Computed values

Calculations on Al2S2ClBr (Cm) with r2SCAN+D3(BJ) (remark: doubtful) yield a hole effective mass (harmonic mean over directions) of 1.122 m₀.